Calculated properties

orthorhombic AgCuAu₂Sn₂ (010) surface in Cmme, slab thickness = 6.6 Å | r²SCAN+D3(BJ)+SOC | WF: 4.47 eV
tetragonal Rh₅Zn₄Si (101) surface in P4/mmm, slab thickness = 5.8 Å | N12 | WF: 4.03 eV
Y4SeS2 in R-3m, (10-11) surface, 13.3 Å film | r²SCAN+D3(BJ) | WF: 3.44 eV
cubic VIrCoAl (110) surface in F-43m, slab thickness = 8.3 Å | r2SCAN meta-GGA (remark: doubtful) | WF: 4.73 eV
tetragonal FeZn₂ (001) surface in I4₁/amd, slab thickness = 10.9 Å | HSE06 hybrid DFT (remark: doubtful) | WF: 4.27 eV
NiAl₂, (100)-oriented slab, ~13 Å slab cut parallel to {111} of the cubic parent structure, with Ga occupying the outermost Al sites | r2SCAN meta-GGA | WF: 4.56 eV
monoclinic Mg₃Ag₂Ga₉ (010) surface in C2/m, slab thickness = 9.6 Å | WC | WF: 4.26 eV
Sr3MgIn2 in P4/mmm, (110) surface, 5.7 Å film | N12 | WF: 2.42 eV
ZrAuGa, (110)-oriented slab, thickness ≈ 13 Å, Tl substituted for the outermost Ga | r2SCAN meta-GGA | WF: 4.47 eV
orthorhombic SrCaAuZn (010) surface in Amm2, slab thickness = 6.5 Å | PBEsol+D3 | WF: 3.17 eV
MgY₄In₃, (100)-oriented slab, ~10 Å slab cut parallel to {110} of the cubic parent structure, with Pb occupying the outermost In sites | HSE06 hybrid DFT | WF: 3.69 eV
cubic WMo₂Cr (110) surface in F-43m, slab thickness = 6.5 Å | DFT (PBEsol) (remark: doubtful) | WF: 4.85 eV
MoRu₂, (0001)-oriented slab, ca. 13 Å thick | vdW-DF3-opt1 | WF: 4.89 eV
hexagonal Mg₃Y₃AuCu₂ (10-10) surface in P-62m, slab thickness = 19.2 Å | DFT (PBEsol) | WF: 3.16 eV
monoclinic Sr₂Ag₂In (010) surface in C2/c, slab thickness = 12.2 Å | r2SCAN meta-GGA | WF: 2.91 eV
trigonal Na₂Ta₂SeS₃ (11-20) surface in P3m1, slab thickness = 6.8 Å | DFT (PBEsol) (remark: doubtful) | WF: 3.33 eV
monoclinic Hf₈C₂N₃ (100) surface in C2/m, slab thickness = 10.5 Å | HSE06 hybrid DFT | WF: 4.82 eV
HfZr2Ag, (110) film, about 9 Å thick, with Sc for the outermost Zr | HISS | WF: 3.21 eV
tetragonal YCo₄Sn₂Ge₄ (100) surface in I-42m, slab thickness = 9.8 Å | BEEF-vdW | WF: 4.65 eV
tetragonal BaPdCuSb₂ (100) surface in P4/nmm, slab thickness = 4.7 Å | DFT-LDA | WF: 3.73 eV
monoclinic PtPdZn₄ (100) surface in C2/m, slab thickness = 16.2 Å | HISS (remark: doubtful) | WF: 3.88 eV
PdAuSnSb, (11-20) film, about 8 Å thick, with Si for the outermost Sn | optB88-vdW | WF: 4.78 eV
monoclinic ZrMoTe₄ in Cm, 2D sheet, 2L | HSE06 hybrid DFT | WF: 5.47 eV
monoclinic V₃WCr (001) surface in C2/m, slab thickness = 17.5 Å | r2SCAN meta-GGA | WF: 3.77 eV
tetragonal CoPt₃ (100) surface in I4/mmm, slab thickness = 5.7 Å | DFT (PBEsol) | WF: 5.41 eV
rhombohedral Sc₄Rh₂NiGa (10-10) surface in R-3m, slab thickness = 6.5 Å | DFT (PBEsol) | WF: 3.43 eV
monoclinic Sr₄Cu₂Al₃ (010) surface in C2/m, slab thickness = 8.0 Å | optPBE-vdW | WF: 2.80 eV
monoclinic Pt₄CuGa (110) surface in C2/m, slab thickness = 10.8 Å | HSE06 hybrid DFT | WF: 4.80 eV
monoclinic NiNb₂S₆ in C2/m, 2D sheet, 1 layer thick | HSE06 hybrid DFT | WF: 5.84 eV
tetragonal NbMoN (100) surface in P4/nmm, slab thickness = 12.3 Å | optB88-vdW | WF: 4.13 eV
AuCu₂Zn, (110)-oriented slab, ~9 Å thick ({101} of the parent tetragonal lattice) | DFT (PBEsol) | WF: 4.96 eV
RuRh8 in I4/mmm, (100) surface, 8.0 Å film | r2SCAN meta-GGA | WF: 4.37 eV